Simulation summary

Mo2C (Pbcn), Ca on Mo's site, rich limits set by the pure elements or spontaneous vacancies, ignoring other compounds by optB86b-vdW on r2SCAN geometries (remark: not checked against measurements) => solution energy (Mo-rich, Ca from bulk Ca) 1.61 eV, solution energy (C-rich, Ca from bulk Ca) 1.33 eV
Br-terminated Si(100)-(2×1) (one Br per dimer atom), etch step (*Si)SiBr3 + Cl2(g) → *SiCl + SiBr3Cl(g) (Cl2 breaking the last Si-Si back bond; once the site has reacted with 2 Br2), 1.18 nm² cell by RPBE//r2SCAN+rVV10 (remark: not checked against measurements; includes the strain of a crowded layer; may include the relief of strain in an etched pit) => reaction energy (from the separated reactants to the separated products) -6.46 eV
amorphous Ga-Zn-O with Ga:Zn = 1:1, H atom (of a hydroxyl; nearest O at 0.966 and 2.50 Å; its O has Ga at 1.87 Å (which has 4 O), Zn at 2.00 Å (4 O)) at interstitial H (charge +1; as a hydroxyl; nearest metals Ga at 2.4 Å, Zn at 2.6 Å, Ga at 3.2 Å, Zn at 3.4 Å and Zn at 3.6 Å) by HSE06 on r2SCAN geometries (remark: such values missed their lab check, which had only other elements; a learned potential made the glass; includes a lasting rearrangement of the glass) => quadrupole coupling C_Q of ²H 0.302 MHz, field-gradient asymmetry η 0.06
reaction HI* → H* + I* on Ru(0001) precovered with 1.3 cod per nm², 1.59 nm² cell, cod: 1,5-cyclooctadiene by harmonic transition-state theory on optB88-vdW//rev-vdW-DF2 (remark: the same calculation in rev-vdW-DF2 missed its lab check on clean surfaces' barriers; any barrier to entering the layer is left out; the saddle is mainly another motion than the bond's breaking) => log10 of the reaction probability per collision from the gas (300 °C, if the layer doesn't block it) 0.0
zinc-blende InP (F-43m), interstitial H, charge 0, spin 1/2, about C3v symmetry, nucleus: P with 1 H at 1.46 Å and 3 In at 2.57 Å, 3.02 Å from the atom with the most spin by DD-PBE0 on HSE06 geometries (remark: this charge is never the stable one) => net spin on the atom (in its Voronoi cell) 0.084 electrons
MoCl5 adsorption complex on clean Ti(0001), coverage 0.84 per nm², intact by r2SCAN+rVV10 (remark: the slab's magnetism is unchecked; the slab's magnetism is probably much exaggerated; at best metastable, as a reacted form is lower in r2SCAN+rVV10) => deformation energy of the surface 0.39 eV, deformation energy of the adsorbate 2.09 eV, interaction energy of the deformed adsorbate and surface -11.34 eV, nonlocal dispersion term of the adsorption energy -0.74 eV, zero-point energy change on adsorption 0.02 eV, highest harmonic wavenumber of the adsorbate 335 cm-1
crystalline germanium (Fd-3m) doped to 1.4×10²¹ cm⁻³ with substitutional beryllium (3.12 atomic percent), periodic array of neutral dopants, at the undoped r2SCAN lattice, no spin-orbit coupling, conduction band edge taken at L by TASK on r2SCAN geometries (remark: not checked against measurements) => Fermi level below the valence band edge (undoped host with as many holes in jellium) 0.791 eV
Ti2AlC (P6_3/mmc, No. 194), diffusion of interstitial Na by PBEsol on r2SCAN geometries (remark: not checked against measurements) => migration barrier (within the (001) plane) 0.18 eV, upper bound on the migration barrier (in all three dimensions) 7.46 eV, solution energy at the highest saddle (against bulk Na) 3.73 eV
Ni3Si (Pm-3m), Re migration by the vacancy mechanism, on Ni's site, paired with a vacancy of Ni, rich limits set by the pure elements or spontaneous vacancies, ignoring other compounds by r2SCAN (remark: this method missed its lab check; diffusion in real samples may be far faster) => activation energy of diffusion with equilibrium vacancies (Ni-rich) 2.58 eV, activation energy of diffusion with equilibrium vacancies (Si-rich) 2.00 eV
amorphous In-Ga-Zn oxide (In:Ga:Zn = 1:1:4), Zn atom (bonded to 4 O at 1.99 to 2.08 Å), defect-free, quenched sample 6 by r2SCAN with semicore states (remark: such values missed their lab check; a learned potential made the glass) => quadrupole coupling C_Q of ⁶⁷Zn 11.3 MHz
N2O(ads) → N2(ads) + O(ads) on acetylacetonate-covered Rh(111) (1.9 ligands/nm²), 1.57 nm² cell, acac: acetylacetonate by RPBE//rev-vdW-DF2 (remark: not checked against measurements) => reaction energy (each species adsorbed separately) -2.53 eV
amorphous In-Zn-O with In:Zn = 5:1, In atom (bonded to 5 O; to 6 O without the defect; 2.52 Å from the defect) at an O vacancy (charge +2; the missing O was bonded to 3 In and 1 Zn; nearest metals Zn at 2.1 Å, In at 2.4 Å, In at 2.5 Å, In at 2.6 Å and In at 3.1 Å) by LAK on r2SCAN geometries (remark: such values missed their lab check, which had only other elements; a learned potential made the glass) => quadrupole coupling C_Q of ¹¹⁵In 243 MHz